When hexagonal WMo2VSe8 (P-6m2) is calculated with GGA-PBEsol (remark: doubtful: it includes the strain energy of another functional's geometry), the E_f is -0.68 eV/atom.
When trigonal TiSi2C2Sn (P3m1) is calculated with GGA-PBEsol, the E_f is 0.34 eV/atom.
We ran GGA-PBEsol on trigonal silicon carbide (SiC) (P3m1) and found that its E_f is 0.52 eV/atom. As measured, SiC (β, cubic, F-43m) has a formation enthalpy of -65.3 kJ/mol (298 K).
We ran r²SCAN on cubic BTO and found that its E_f is -3.45 eV/atom. As measured, BaTiO3 (P4mm) has a formation enthalpy of -394.8 kcal/mol.